With MS-PBEl, we obtain for neutral antisite vanadium on the Ge sublattice in Sc2V2Ge2N (I4/mmm, No. 139) (35-atom simulation cell) (remark: doubtful) a density of states within about 0.4 eV of the Fermi level of 0.606 states/eV per atom, a spin polarisation near the Fermi level of -3.15 %, a net spin moment of the cell of 3.427 μB and a largest spin moment on one atom of 2.254 μB.

With DFT (LDA), we obtain for a substitutional Ba impurity at the La site in LaIr2Zn2B (P4/mmm, No. 123) (site fraction 1/4) a density of states within about 0.4 eV of the Fermi level of 0.304 states/eV per atom.

With DFT-PBEsol, we obtain for a substitutional Si impurity at the Ga site in MnRh6Ga (Pmmm, No. 47) (site fraction 1/4) a density of states within about 0.4 eV of the Fermi level of 1.020 states/eV per atom, a net spin moment of the cell of 0.001 μB and a largest spin moment on one atom of 2.650 μB.

Calculations on LaCe2Sn3Bi6 (C2/m, No. 12) with rMS-RPBEl yield a density of states within about 0.4 eV of the Fermi level of 1.296 states/eV per atom.

With OFR2, we obtain for a neutral Mg vacancy defect in Mg2ZrPt9 (P4/mmm, No. 123) (24-atom simulation cell) a density of states within about 0.4 eV of the Fermi level of 0.788 states/eV per atom.

Calculations on a neutral Cu vacancy defect in BaMgCuAs2 (I-4m2, No. 119) (25-atom simulation cell) with DFT-PBEsol yield a density of states within about 0.4 eV of the Fermi level of 0.484 states/eV per atom.

Calculations on Mn2CoNi5 (P4/mmm) with DFT-PBEsol yield a density of states within about 0.4 eV of the Fermi level of 1.288 states/eV per atom, a spin polarisation near the Fermi level of 21.36 % and a largest spin moment on one atom of 2.971 μB.

With DFT-PBEsol, we obtain for a neutral Si vacancy defect in Pd4Ni2Ge2Si (Amm2, No. 38) (36-atom simulation cell) a density of states within about 0.4 eV of the Fermi level of 0.423 states/eV per atom.

With DFT (LDA), we obtain for a neutral Au-on-Zn antisite in Y2AuZn (P4/mmm) (32-atom cell) a density of states within about 0.4 eV of the Fermi level of 0.753 states/eV per atom.

Calculations on a neutral Cu interstitial in FrAgF5 (C2/m, No. 12) (28-atom simulation cell) with DFT-PBEsol yield a density of states within about 0.4 eV of the Fermi level of 0.271 states/eV per atom.

With DFT (r2SCAN), we obtain for TaNb3W3Mo (R3m) a density of states within about 0.4 eV of the Fermi level of 0.716 states/eV per atom.

With hybrid DFT (HSE06), we obtain for Bi3AsSe2 (C2/c, No. 15) a density of states within about 0.4 eV of the Fermi level of 0.459 states/eV per atom.

Calculations on a substitutional Ni impurity at the Pt site (next to 6 Cu, 2 In and 4 Pt) in Pt3Cu2In (C2/m, No. 12) (site fraction 1/18) with HSE12s yield a density of states within about 0.4 eV of the Fermi level of 0.266 states/eV per atom.

With hybrid DFT (HSE06), we obtain for Mo substituting for Ta in Ta2N (P-31m) (1 in 18) a density of states within about 0.4 eV of the Fermi level of 0.295 states/eV per atom.

With hybrid DFT (HSE06), we obtain for neutral antisite Ir on the Ta sublattice in TaNb5Ir2 (P-4m2, No. 115) (32-atom simulation cell) a density of states within about 0.4 eV of the Fermi level of 0.534 states/eV per atom.

With MS1, we obtain for a substitutional Si impurity at the Mn site in Cu3Au-type MnPt3 (site fraction 1/8) a density of states within about 0.4 eV of the Fermi level of 0.691 states/eV per atom, a spin polarisation near the Fermi level of 22.34 %, a net spin moment of the cell of 30.2 μB and a largest spin moment on one atom of 4.018 μB.

With mBEEF, we obtain for A15 Nb3Si (Pm-3n) a density of states within about 0.4 eV of the Fermi level of 1.039 states/eV per atom.

Calculations on Y8C3NS4 (R-3m, No. 166) with r2SCAN+SOC yield a density of states within about 0.4 eV of the Fermi level of 0.144 states/eV per atom.

With r2SCAN+SOC, we obtain for neutral antisite Ag on the Pt sublattice (6-fold site) in Pt7Ag6 (R-3m, No. 166) (52-atom simulation cell) a density of states within about 0.4 eV of the Fermi level of 0.513 states/eV per atom.

With vdW-DF3-opt1, we obtain for a substitutional As impurity at the N site in anti-NiAs-type NbN (site fraction 1/18) a density of states within about 0.4 eV of the Fermi level of 0.244 states/eV per atom.

Calculations on a substitutional P impurity at the Se site (next to 1 Mo and 2 Ti) in TiMo2NbSe8 (Pmm2, No. 25) (site fraction 1/16) with SOGGA11 yield a density of states within about 0.4 eV of the Fermi level of 0.474 states/eV per atom.

Calculations on neutral antisite Zn on the Ti sublattice (site 1 of 2) in Ti4Pd5Zn (P4/mmm, No. 123) (40-atom simulation cell) with DFT-PBEsol yield a density of states within about 0.4 eV of the Fermi level of 0.940 states/eV per atom.

Calculations on a neutral Mg interstitial in Mg2Rh2Zn (P4/mbm) (40-atom cell) with DFT (r2SCAN) yield a density of states within about 0.4 eV of the Fermi level of 0.354 states/eV per atom.

Calculations on MgRh3In2 (P4/mmm, No. 123) with OFR2 yield a density of states within about 0.4 eV of the Fermi level of 0.294 states/eV per atom.